DFT results

Task: estimate the r2SCAN+rVV10 result for the (010) facet of orthorhombic TaNi5PoSe (Cmcm) (no spin).
Answer: surface energy 0.28 J/m2

Task: estimate the DFT-HSE06 result for KBaSrYTi4O12 (Pmm2).
Answer: formation energy -3.19 eV/atom

Q: What does DFT-r2SCAN give for the (321) facet of cubic Ir3CuAl4 (Im-3m)?
A: The surface energy is 1.86 J/m2.

Q: What does r2SCAN+rVV10 give for the (10-12) surface of LiPdBi (P63/mmc)?
A: The surface energy is 0.63 J/m2.

Q: What does DFT-r2SCAN give for tetragonal NaSrPd4Si4 (P4mm)?
A: The formation energy is -0.57 eV/atom.

Task: estimate the DFT-r2SCAN result for rhombohedral Al3CrO6 (R3).
Answer: formation energy -3.07 eV/atom

Task: estimate the DFT-r2SCAN result for CsCl-type VRu.
Answer: density 9.38 g/cm³, energy above competing phases 17 meV/atom, cohesive energy 5.80 eV/atom and states at Fermi level 0.97 per eV per atom

Task: estimate the DFT-r2SCAN result for CsAlSe2 (C2/c).
Answer: density 4.10 g/cm³, energy above competing phases 11 meV/atom and cohesive energy 3.72 eV/atom

Q: What does DFT-r2SCAN give for orthorhombic MnNi8Ga7 (Pmmm)?
A: The volume is 12.0 Å³/atom.

Task: estimate the r2SCAN+rVV10 result for the (113) facet of orthorhombic Ac3Pb4 (Cmcm).
Answer: work function 3.63 eV

Task: estimate the DFT-r2SCAN result for orthorhombic Hf10Ge4Si8SbTe (Pmm2).
Answer: formation energy -0.70 eV/atom

Q: What does DFT-r2SCAN give for the (30-32) surface of ZrNiSn (P-62m) (no spin)?
A: The work function is 4.03 eV.

Task: estimate the DFT-PBEsol result for tetragonal ZrTa4As (P4/nmm).
Answer: formation energy -0.24 eV/atom

Q: What does DFT-r2SCAN give for the neutral V_Tb defect in hexagonal TbY3Au2As4 (P6_3/mmc) (Tb-rich)?
A: The formation energy is 5.35 eV.

Q: What does DFT-HSE06 give for La11AgNb4O28 (P1)?
A: The magnetic moment is 0.00 μB/atom.

Q: What does r2SCAN+rVV10 give for the (001) facet of monoclinic (CO2)2(SO3) (P2_1)?
A: The surface energy is 0.12 J/m2.